DFT results

At the PBEsol level, pseudomorphic Os/Rh(110) (remark: the same calculation in r2SCAN+rVV10 missed its lab check on wetting) shows an energy per atom to add monolayer 1 from the unstrained bulk metal (negative if it wets) of 0.78 eV, an energy per atom to add monolayer 2 from the unstrained bulk metal of -0.03 eV, an energy per atom to add monolayer 3 from the unstrained bulk metal of 0.24 eV, a change in surface energy from the first monolayer, against the bulk metal of 1.24 J/m², a binding energy per atom of the first monolayer against free atoms (positive if bound) of 8.68 eV and an energy per atom to bury the first monolayer under the substrate's top layer of -0.71 eV.

According to r2SCAN+rVV10, pseudomorphic W on a MoS$_2$ monolayer (remark: this method missed its lab check on wetting) has an energy per atom to add monolayer 1 from the unstrained bulk metal (negative if it wets) of 3.37 eV, an energy per atom to add monolayer 2 from the unstrained bulk metal of -0.06 eV, an energy per atom to add monolayer 3 from the unstrained bulk metal of 0.95 eV, a change in surface energy from the first monolayer, against the bulk metal of 6.20 J/m² and a binding energy per atom of the first monolayer against free atoms (positive if bound) of 4.98 eV.

According to RPBE, pseudomorphic W on Ag(110) (remark: the same calculation in r2SCAN+rVV10 missed its lab check on wetting) has an energy per atom to add monolayer 1 from the unstrained bulk metal (negative if it wets) of 3.86 eV, an energy per atom to add monolayer 2 from the unstrained bulk metal of -0.40 eV, an energy per atom to add monolayer 3 from the unstrained bulk metal of -0.15 eV, a change in surface energy from the first monolayer, against the bulk metal of 4.94 J/m², a binding energy per atom of the first monolayer against free atoms (positive if bound) of 3.79 eV and an energy per atom to bury the first monolayer under the substrate's top layer of -0.93 eV.

According to RPBE, pseudomorphic palladium on a bare TaC (100) surface (remark: the same calculation in r2SCAN+rVV10 missed its lab check on wetting; this method wrongly makes the bulk metal magnetic) has an energy per atom to add monolayer 1 from the unstrained bulk metal (negative if it wets) of 0.09 eV, an energy per atom to add monolayer 2 from the unstrained bulk metal of 0.02 eV, an energy per atom to add monolayer 3 from the unstrained bulk metal of 0.10 eV and a change in surface energy from the first monolayer, against the bulk metal of 0.14 J/m².

At the RPBE level, pseudomorphic Rh/Ag(100) (remark: the same calculation in r2SCAN+rVV10 missed its lab check on wetting) shows an energy per atom to add monolayer 1 from the unstrained bulk metal (negative if it wets) of 1.34 eV, an energy per atom to add monolayer 2 from the unstrained bulk metal of -0.09 eV, an energy per atom to add monolayer 3 from the unstrained bulk metal of 0.18 eV, a change in surface energy from the first monolayer, against the bulk metal of 2.43 J/m², a binding energy per atom of the first monolayer against free atoms (positive if bound) of 3.64 eV and an energy per atom to bury the first monolayer under the substrate's top layer of -0.60 eV.

According to rev-vdW-DF2, pseudomorphic Al on Ag(100) (remark: the same calculation in r2SCAN+rVV10 missed its lab check on wetting) has an energy per atom to add monolayer 1 from the unstrained bulk metal (negative if it wets) of 0.05 eV, an energy per atom to add monolayer 2 from the unstrained bulk metal of -0.15 eV, an energy per atom to add monolayer 3 from the unstrained bulk metal of 0.06 eV, a change in surface energy from the first monolayer, against the bulk metal of 0.09 J/m², a binding energy per atom of the first monolayer against free atoms (positive if bound) of 3.30 eV and an energy per atom to bury the first monolayer under the substrate's top layer of -0.27 eV.

According to PBEsol, pseudomorphic Fe on Pd(100) (remark: the same calculation in r2SCAN+rVV10 missed its lab check on wetting) has an energy per atom to add monolayer 1 from the unstrained bulk metal (negative if it wets) of 0.39 eV, an energy per atom to add monolayer 2 from the unstrained bulk metal of 0.09 eV, an energy per atom to add monolayer 3 from the unstrained bulk metal of 0.00 eV, a change in surface energy from the first monolayer, against the bulk metal of 0.82 J/m², a binding energy per atom of the first monolayer against free atoms (positive if bound) of 5.27 eV and an energy per atom to bury the first monolayer under the substrate's top layer of -0.81 eV.

At the PBEsol level, pseudomorphic Cu/Ag(110) (remark: the same calculation in r2SCAN+rVV10 missed its lab check on wetting) shows an energy per atom to add monolayer 1 from the unstrained bulk metal (negative if it wets) of 0.48 eV, a change in surface energy from the first monolayer, against the bulk metal of 0.67 J/m², a binding energy per atom of the first monolayer against free atoms (positive if bound) of 3.59 eV and an energy per atom to bury the first monolayer under the substrate's top layer of -0.03 eV.

At the rev-vdW-DF2 level, a pseudomorphic Cu overlayer on fcc Co(110) (remark: the same calculation in r2SCAN+rVV10 missed its lab check on wetting) shows an energy per atom to add monolayer 1 from the unstrained bulk metal (negative if it wets) of -0.20 eV, an energy per atom to add monolayer 2 from the unstrained bulk metal of -0.03 eV, an energy per atom to add monolayer 3 from the unstrained bulk metal of -0.03 eV, a change in surface energy from the first monolayer, against the bulk metal of -0.38 J/m², a binding energy per atom of the first monolayer against free atoms (positive if bound) of 3.80 eV and an energy per atom to bury the first monolayer under the substrate's top layer of 0.66 eV.

According to r2SCAN+rVV10, pseudomorphic Zr on monolayer MoS2 (remark: this method missed its lab check on wetting) has an energy per atom to add monolayer 1 from the unstrained bulk metal (negative if it wets) of 0.70 eV, an energy per atom to add monolayer 2 from the unstrained bulk metal of -0.13 eV, an energy per atom to add monolayer 3 from the unstrained bulk metal of 0.08 eV, a change in surface energy from the first monolayer, against the bulk metal of 1.29 J/m² and a binding energy per atom of the first monolayer against free atoms (positive if bound) of 5.25 eV.

At the rev-vdW-DF2 level, pseudomorphic Ru/Rh(100) (remark: the same calculation in r2SCAN+rVV10 missed its lab check on wetting) shows an energy per atom to add monolayer 1 from the unstrained bulk metal (negative if it wets) of 0.46 eV, an energy per atom to add monolayer 2 from the unstrained bulk metal of -0.02 eV, an energy per atom to add monolayer 3 from the unstrained bulk metal of 0.16 eV, a change in surface energy from the first monolayer, against the bulk metal of 1.01 J/m², a binding energy per atom of the first monolayer against free atoms (positive if bound) of 6.70 eV and an energy per atom to bury the first monolayer under the substrate's top layer of -0.50 eV.

According to r2SCAN+rVV10, pseudomorphic Ti on clean W-terminated WC(0001) (remark: this method missed its lab check on wetting) has an energy per atom to add monolayer 1 from the unstrained bulk metal (negative if it wets) of -0.37 eV, an energy per atom to add monolayer 2 from the unstrained bulk metal of -0.05 eV, an energy per atom to add monolayer 3 from the unstrained bulk metal of 0.05 eV, a change in surface energy from the first monolayer, against the bulk metal of -0.81 J/m² and a binding energy per atom of the first monolayer against free atoms (positive if bound) of 5.24 eV.